r²SCAN on r²SCAN+rVV10 geometries run on Si in place of Hf at the 180° domain wall on (010) in polar orthorhombic (Pca21) HfO2, with the tetragonal pattern reversed and the polar layers in register, which is locally Pbca, at -2% biaxial strain across the polar axis, charge 0, defect at (0, 0, 0) of the non-polar parent's cell, one defect per 52 Å² of wall, wall moving with oxygen crossing the cation plane (remark: not checked against measurements; a lower path may be missing) finished: barrier for the wall to step through the defect (easier direction) = 0.365 eV, barrier for the wall to step through the defect (harder direction) = 0.765 eV, highest overall climb for the wall to pass the defect (easier direction) = 1.114 eV, highest overall climb for the wall to pass the defect (harder direction) = 1.129 eV
r²SCAN+rVV10 run on (Mn_Ti–V_O) defect associate at the 180° domain wall lying in the (100) plane of tetragonal BaTiO3, pseudomorphic to SrTiO3 in a and b, two-site defect carrying charge 0 at (0.5, 0.5, 0.5) and (0.5, 0.5, 0) in the high-symmetry nonpolar cell, 1 per 65 Å² of DW, motion in the flat-wall approximation (remark: not checked against measurements; one structure has almost no gap; the defect partly reverses its neighbours) finished: barrier for the wall to step through the defect (easier direction) = 0.120 eV, barrier for the wall to step through the defect (harder direction) = 0.138 eV, highest overall climb for the wall to pass the defect (easier direction) = 0.374 eV, highest overall climb for the wall to pass the defect (harder direction) = 0.374 eV
HSE06 on r²SCAN+rVV10 geometries run on Li in place of Al at the 180° domain wall on (10-10) in wurtzite AlN, the zigzag inversion boundary IDB*, charge -2, one defect per 185 Å² of wall, wall moving held flat (remark: not checked against measurements; uncorrected for its images' field, which can attract the wall) finished: barrier for the wall to step through the defect (easier direction) = 4.649 eV, barrier for the wall to step through the defect (harder direction) = 5.107 eV, highest overall climb for the wall to pass the defect (easier direction) = 6.214 eV, highest overall climb for the wall to pass the defect (harder direction) = 6.214 eV
r²SCAN+rVV10 run on nitrogen substituting for oxygen at the 180-degree domain wall on (21-30) in wurtzite ZnO, IDB* model, kink interval 2½ cells, step mechanism: kink motion, charge: -1, wall area per defect: 89 Å² (remark: not checked against measurements; uncorrected for its images' field, which can attract the wall) finished: barrier for the wall to step through the defect (easier direction) = 0.407 eV, barrier for the wall to step through the defect (harder direction) = 0.408 eV, highest overall climb for the wall to pass the defect (easier direction) = 0.624 eV, highest overall climb for the wall to pass the defect (harder direction) = 0.647 eV
r²SCAN on r²SCAN+rVV10 geometries run on scandium substituting for gallium at the 180-degree domain wall on (11-20) in wurtzite GaN, armchair-type IDB, defect with net charge 0e, defect coverage of one per 114 Å², planar wall displacement (remark: not checked against measurements) finished: barrier for the wall to step through the defect (easier direction) = 2.070 eV, barrier for the wall to step through the defect (harder direction) = 2.070 eV, highest overall climb for the wall to pass the defect (easier direction) = 2.374 eV, highest overall climb for the wall to pass the defect (harder direction) = 2.387 eV, barrier for the same area of wall without the defect = 2.256 eV
HSE06 on r²SCAN+rVV10 geometries run on (Fe_Ti–V_O) defect associate at the 180° domain wall lying in the (100) plane of tetragonal BaTiO3, pseudomorphic to SrTiO3 in a and b, two-site defect carrying charge +1 at (0.5, 0.5, 0.5) and (0.5, 0, 0.5) in the high-symmetry nonpolar cell, 1 per 65 Å² of DW, motion in the flat-wall approximation (remark: not checked against measurements; sensitive to the k-mesh; uncorrected for its images' field, which can attract the wall; may not be converged with the cell's length) finished: barrier for the wall to step through the defect (easier direction) = 0.245 eV, barrier for the wall to step through the defect (harder direction) = 0.245 eV, highest overall climb for the wall to pass the defect (easier direction) = 0.423 eV, highest overall climb for the wall to pass the defect (harder direction) = 0.423 eV
LDA on r²SCAN+rVV10 geometries run on Ce in place of Zn at the 180° domain wall on (21-30) in wurtzite ZnO, an IDB* with a kink every 2½ cells, whose step moves those kinks, charge +2, one defect per 89 Å² of wall (remark: not checked against measurements; one structure has almost no gap; uncorrected for its images' field, which can attract the wall) finished: barrier for the wall to step through the defect (easier direction) = 0.089 eV, barrier for the wall to step through the defect (harder direction) = 0.089 eV, highest overall climb for the wall to pass the defect (easier direction) = 0.802 eV, highest overall climb for the wall to pass the defect (harder direction) = 0.806 eV
LDA on r²SCAN+rVV10 geometries run on a vacancy of N at the 180° domain wall on (11-20) in wurtzite GaN, the armchair inversion boundary, charge +1, one defect per 114 Å² of wall, wall moving held flat (remark: not checked against measurements; uncorrected for its images' field, which can attract the wall) finished: barrier for the wall to step through the defect (easier direction) = 1.981 eV, barrier for the wall to step through the defect (harder direction) = 1.981 eV, highest overall climb for the wall to pass the defect (easier direction) = 2.578 eV, highest overall climb for the wall to pass the defect (harder direction) = 2.578 eV